DFT results

Compound, Space group, Method, Density [g cm⁻³], Energy relative to competing phases [meV/atom], Cohesive energy [eV per atom]
In2Se2S, R-3m, r²SCAN+rVV10, 5.70, 34, 3.43
As2Te2S, R-3m, r²SCAN+rVV10, 5.66, 31, 2.88